r2SCAN on HSE06 geometries predicts that a copper interstitial defect neighboring strontium substituting for hafnium (Cu_i–Sr_Hf) in monoclinic HfO2 [P21/c, #14] (charge +2, spin 1/2, about C1 symmetry, nucleus: Hf with 7 O at 2.02 to 2.29 Å, 3.93 Å from the atom with the most spin) (remark: the isotropic part lacks core polarization) has an A_iso(¹⁷⁷Hf) of 4.55 MHz and an axial part (A∥ − A_iso)/2 of the ¹⁷⁷Hf hyperfine tensor of 3.17 MHz.